Calculated properties

At the r2SCAN level, Rb₂CaSnF₆ (R-3) shows an ε_inf of 2.44, a min. optical phonon freq. (Γ point) of -22 cm-1 and a highest phonon frequency at Γ with the non-analytical term correction of 434 cm-1.
At the r2SCAN level, O3-LiCoO₂ shows an ε_inf of 6.00, a min. optical phonon freq. (Γ point) of 248 cm-1, a highest phonon frequency at Γ with the non-analytical term correction of 686 cm-1 and an average frequency ω_avg of the polar lattice vibrations of 329 cm-1.
At the PBE level, LaBeI (P-3m1) shows an E_form of -0.64 eV atom⁻¹.
At the r2SCAN level, ScGa(CN2)3 (P-6c2) shows an ε_inf of 4.10, a min. optical phonon freq. (Γ point) of -8 cm-1 and a highest phonon frequency at Γ with the non-analytical term correction of 2284 cm-1.
At the r2SCAN level, ThTi₂O₆ (C2/c) shows a static relative permittivity of 34.2.
According to r2SCAN, KSmO2 (R-3m) (remark: 4f moments left out) has a net magnetic moment μ of 0.00 Bohr magnetons per atom.
According to r2SCAN+rVV10, Rb₂Cu₂TiSe₄ (P4₂/nnm) has a calculated band gap Eg of 1.54 eV.
According to r2SCAN, NaAlSeS (Pna2₁) (temperature: 300) has a largest eigenvalue of κ_lat (r2SCAN, phonon BTE, T = 300 K) of 1.60 W/(m K), a κL (avg., isotopically pure, 300 K, r2SCAN-BTE) of 1.23 W/(m K), a τ_4ph⁻¹/τ_tot⁻¹ for heat-carrying modes (r2SCAN-BTE, T = 300 K) of 28 % and a cutoff MFP giving half of the total lattice thermal conductivity at 300 K by the BTE with the r2SCAN meta-GGA of 19.3 nm.
At the r2SCAN level, K₂NbO₃(OH) (Cm) shows an E_form of -2.28 eV atom⁻¹.
At the HSE06 with spin-orbit coupling level, Hg₂(BF₄)F (Imm2) shows a HSE06+SOC band gap indirectness (E_dir − Eg) of 0.04 eV and a valley splitting at the valence band maximum (HSE06) of 2 meV.
According to r2SCAN, Cu8Sn (I4/mmm) has a solar-weighted absorptance of a planar surface of 20 %, a localised surface plasmon Q factor (−ε1/ε2) for 633 nm light of 2.31, a power reflection coefficient at 633 nm of 81 % and a visible light transmittance of a 10 nm thick film of 45 %.
According to r2SCAN+rVV10, Zr₃O (P6₃22) has a net magnetic moment μ of 0.00 Bohr magnetons per atom.
According to r2SCAN, Li₂NiAl₃ (P-3m1) has a calculated band gap Eg of 0.00 eV.
According to r2SCAN, MgSn₂WO₆ (R3) has a V/N of 16.5 Å³ per atom.
According to r2SCAN+rVV10, SrSbTe₂ (P4/mmm) has a crystallographic density Dx of 5.66 g/cc, a ΔE vs. competing phases of 136 meV atom⁻¹, a cohesion energy of 3.38 eV atom⁻¹ and a Fermi-level density of states of 0.37 per eV per atom.
According to HSE06, RbICl (I4/mmm) has a calculated band gap Eg of 2.83 eV.